Simulation summary

With r2SCAN+rVV10, we obtain for an N atom (in C8H25N4Zr; bonded to H, 2 C and Zr) of reacted Zr(NMe2)4 (turned into C8H25N4Zr (with H from the slab, on O)) on OH- and NH-covered beta-phase Si₃N₄(0001) (6.0 and 6.0 per nm², respectively) (0.67 nm⁻² coverage) (remark: the surface is metastable, as it has a lower form; other products may be lower) a bond length N-H of 1.02 Å, a bond length N-C of 1.48 Å, a bond length N-Zr of 2.38 Å and a height above the adsorbate-free surface's top heavy atom of 1.8 Å.
Calculations on an N atom (in CH6AlN2; bonded to 2 H and N, and to Si of the surface) of the adsorbed product of the step O-AlMe2* + N2H4 → O-AlMe(NHNH2)* + CH4 (earlier: AlMe3 monomer binds at O-H and loses Me as CH4) on hydroxylated α-cristobalite SiO₂(101) (single silanols, 4.9 OH/nm²) (0.61 nm⁻² coverage) with r2SCAN+rVV10 (remark: the product may have lower forms) yield a bond length N-H of 1.02 Å, a bond length N-N of 1.45 Å, a bond length N-Si (to the surface) of 2.07 Å and a height above the adsorbate-free surface's top heavy atom of 0.5 Å.